Formula & Symmetry & Functional & Intraband plasma frequency [eV] & Fermi-surface rms average of v_F [×10⁵ m/s] & Resistivity–mean free path product (ρλ) [×10⁻¹⁶ Ω m²] & Smallest intraband plasma frequency [eV] & Largest principal plasma frequency [eV] & Resistivity × MFP along the best axis [×10⁻¹⁶ Ω m²] \\
\hline
Ba2MgAl3Ge4 & P-4m2 & DFT-r2SCAN & 4.84 & 8.85 & 20.8 & 1.02 & 5.88 & 14.3 \\
Ag4AuTe5 & I4/m & r²SCAN+rVV10 & 5.26 & 7.25 & 13.5 & 4.50 & 6.53 & 9.42 \\
V₂GeN & P6₃/mmc & DFT-r2SCAN & 3.44 & 3.74 & 17.0 & 2.79 & 3.72 & 13.9 \\
HfCrCo & Amm2 & DFT-r2SCAN & 2.04 & 1.61 & 21.1 & 1.74 & 2.24 & 17.9 \\
Rh3Ir & Cmmm & DFT-r2SCAN & 9.35 & 6.31 & 3.72 & 9.21 & 9.61 & 3.51 \\
Y₃TiFe₈ & R3m & DFT-r2SCAN & 2.88 & 3.28 & 25.3 & 2.77 & 2.92 & 24.8 \\
Sc₄InSe₆ & Cmcm & DFT-r2SCAN & 1.83 & 3.35 & 52.6 & 0.61 & 2.65 & 25.8 \\
SrIrPtGa2 & P4/nmm & DFT-r2SCAN & 4.37 & 6.05 & 16.0 & 2.87 & 4.95 & 12.5 \\